Computed values

[r2SCAN molecular dynamics] BN, recoiling B atom, hexagonal BN structure, bonded to 3 N, 192-atom cell at 0 K, at r2SCAN+rVV10's lattice, kicked along [0.37 -1 0.63 0.62], 58° from pointing at a bonded neighbour, on a line that passes 0.6 Å from the N atom 4.1 Å ahead, one trajectory after a recoil of 39.1 eV: time of maximum E_pot = 56.9 fs, recoil atom displacement at peak potential energy = 4.52 Å, d_min(B–B) reached in the cell = 1.21 Å, closest approach between any boron atom and any nitrogen atom in the cell = 1.02 Å, d_min(N–N) reached in the cell = 2.11 Å
[r2SCAN molecular dynamics] ordered In0.5Ga0.5As, recoil event initiated on the arsenic sublattice, CuAu-ordered zinc blende structure, bonded to 2 Ga and 2 In, 144-atom cell at 0 K, kicked along [1 -0.47 -0.69], 56° from pointing at a bonded neighbour, on a line that passes 1.2 Å from the In atom 4.8 Å ahead, one trajectory after a recoil of 13.1 eV: time of maximum E_pot = 151.2 fs, recoil atom displacement at peak potential energy = 4.68 Å, d_min(As–As) reached in the cell = 2.14 Å, closest approach between any arsenic atom and any gallium atom in the cell = 2.20 Å, closest approach between any arsenic atom and any indium atom in the cell = 2.26 Å, d_min(Ga–Ga) reached in the cell = 3.52 Å